Simulation summary

Within PBE, the (10-10) surface of PdCo2 (space group P63/mmc) (7.2 Å film) is found to have an avg. NN distance rNN of 2.415 angstrom, a vertical distance between the film's topmost and bottommost nuclei of 6.244 angstrom and a minimum interatomic distance of 2.366 angstrom.